DFT results

| Crystal | Symmetry | Method | Average volume per atom [Å^3/atom] |
|---|---|---|---|
| Ag2AlGaTe4 | I-4 | PET-OMat-S (machine-learned potential) | 31.6 |